Computed values

When a neutral Pt vacancy in WPt12 (space group Im-3) (26-atom cell, W-rich) is calculated with SevenNet-l3i5 (machine-learned potential), the formation energy is 1.0 eV.
We ran GGA-PBEsol on monoclinic FeAuSb4 (space group P2/m) and found that its electronic density of states near the Fermi level (within about 0.2 eV) is 0.470 states/eV per atom, its G_Hill is 45.39 GPa, its modulus of elasticity (Hill average) is 117.8 GPa, its Poisson's ratio (Voigt–Reuss–Hill average) is 0.297, its polycrystalline longitudinal sound velocity is 4.151 km s⁻¹ and its vt (polycrystal) is 2.230 km s⁻¹.
When I substituting for S (site 3 of 4) in RbNbS3 (space group Cm) (1 in 18) is calculated with LDA (remark: doubtful: it includes the strain energy of another functional's geometry), the ΔE_sub is -0.1 eV.
We ran SevenNet-0 (machine-learned potential) on Pd3AgCuAu3In4 (space group P3m1) (remark: doubtful: the cell and its end members may not have kept one structure) and found that its mixing enthalpy with respect to P3m1 Pd3AgCu4In4 and P3m1 Pd3AgAu4In4 is -3.102 meV atom⁻¹.
We ran GGA-PBEsol on a neutral hydrogen vacancy defect (4-fold site) in tetragonal BaCa2Ti2H14 (space group I4/mmm) (38-atom cell, from the pure elements) and found that its formation energy is 0.9 eV.
We ran BLYP on tetragonal Zr3Cu5 (space group P4/mmm) and found that its electronic density of states near the Fermi level (within about 0.4 eV) is 0.666 states/eV per atom.
We ran MACE-MPA-0 (machine-learned potential) on In substituting for Ga (4-fold site) in Ca2Ir4Ga3Al (space group P-4m2) (1 in 12) and found that its ΔE_sub is 0.9 eV.
We ran r2SCAN+rVV10 on chlorine at the selenium position in α-SnSe (12.5% Cl) and found that its a is 11.74 Å, its b lattice parameter is 4.082 Å, its unit-cell edge length c is 4.497 Å, its mean dopant–neighbour distance over the 3 closest atoms is 3.013 Å and its per-atom volume change ΔV/V0 is -1.238 %.
We ran r²SCAN on a sheet of MgV2Cl6 (space group C2/m) (1 layer) (remark: not the ground state; doubtful: it includes the strain energy of another functional's geometry) and found that its ΔEf is -1.8 eV per atom.
We ran GGA-PBEsol on titanium at the tantalum position in tetragonal Ta2Ir2Au (space group P4/mbm) (25% Ti) and found that its electronic density of states near the Fermi level (within about 0.4 eV) is 0.602 states/eV per atom.
When the rhombohedral Ti2V2CN3 (11-20) surface (space group R-3m) (5.9 Å film) is calculated with HSE, the work function is 3.6 eV.
When the (110) surface of Cu2HgSiS2Se2 (space group Fmm2) (5.6 Å film) is calculated with r²SCAN, the ionisation energy is 5.8 eV.
When cubic Zr3TiNi4Ge4 (space group P-43m) is calculated with r²SCAN, the ΔEf is -0.8 eV per atom.
We ran PBEsol+DMFT on tetragonal Zr4MoC4 (space group I4/m) and found that its highest long-lived on-site d-electron moment in the paramagnetic (PM) phase is 0.178 μB and its max. d-shell μ_inst is 1.754 μB.
We ran LDA on hexagonal URuAl (space group P-62m) and found that its electronic density of states near the Fermi level (within about 0.4 eV) is 1.850 states/eV per atom, its spin polarization near the Fermi level is 35.95 % and its largest single-site spin moment (m_max) is 1.224 μB.
We ran LDA on tetragonal SrCuCl4 (space group I4/mcm) and found that its theoretical band gap Eg is 0.0 eV.